LiFrS (Cmcm) | PET-MAD-S 1.6+D3(BJ) (machine-learned potential) | minimum optical phonon frequency ω_min at the Γ point (imaginary modes negative) -92.14 1/cm
NaLiTe (P4/nmm) | GGA-PBEsol | elastic modulus C33 42.07 GPa | elastic modulus C44 14.40 GPa | ν (Hill average) 0.252 | longitudinal wave speed c_L in a polycrystal 3.554 km/s | S-wave velocity of the polycrystalline material 2.046 km/s | Debye characteristic temperature from elastic data 232.7 K
Ba4AsBr4Cl (Immm) | GGA-PBEsol | average volume per atom 38 Å³ per atom
ordered AlP₀.₂₅Sb₀.₇₅ (P4̄m2) | GGA-PBEsol | minimum optical phonon frequency ω_min at the Γ point (imaginary modes negative) 54.73 1/cm | average κ_L at 300 K 22.01 W m-1 K-1 | lattice thermal conductivity perpendicular to the c axis at 300 K 24.14 W m-1 K-1 | lattice thermal conductivity parallel to c (300 K) 17.74 W m-1 K-1 | direction-averaged lattice contribution to the thermal conductivity at 300 K with every element isotopically pure 22.31 W m-1 K-1
Mg2Zn2SnPbO8 (C2/m) | GGA-PBEsol | heat of formation -1.8 eV/atom
GaPd₂Sr (R3̄m) | BEEF-vdW | average volume per atom 23 Å³ per atom
ZnAl₂GeO₆ (R3), on the lattice of Sc2ZnGeO6 | HSE | theoretical minimum direct energy gap 4.454 eV
MgCd4Se5 (R3m) | HISS | effective mass of electrons 0.14 m₀